Computed values

Si: silicon with 1 As, 1 F and 2 H added, and 2 Si removed, structure 94e3b2; PBEsol; energy change from the start: -1.99 eV